Computed values

When a 2D slab of Ga6Te4SeS (No. 8) (1-layer) is calculated with r2SCAN+D3(BJ) (remark: doubtful), the ionization energy is 5.52 eV.